| Formula | Symmetry | Functional | Calculated widest gap near the Fermi level [eV] | Calculated gap between filled and empty levels [eV] |
|---|---|---|---|---|
| Cs₂GeSe₃ | C2/m, No. 12 | hybrid DFT (HSE06) | 2.690 | 2.690 |